Simulation summary

| formula | space group | case | method | result |
|---|---|---|---|---|
| Sn$_{2}$SiC(11$\bar{2}$0) surface | R3m, rhombohedral | 5.8 Å film | r²SCAN | electronic DOS in a window of about ±0.2 eV centered on the Fermi energy 0.507 states/eV per atom |
| MgZn$_{2}$Te$_{3}$ (magnesium zinc telluride) | Imm2, orthorhombic | (100) surface, 4.4 Å film | HSE06@PBE | electron affinity χ 2.70 eV |